DFT results

Q: What does PBE+D4 give for GaIn5AsP2Sb3 in Pm (remark: doubtful: it includes the strain energy of another functional's geometry)?
A: The formation energy referenced to the Pm phases of In5GaAs3Sb3 and In5GaP3Sb3 is 4.104 meV per atom.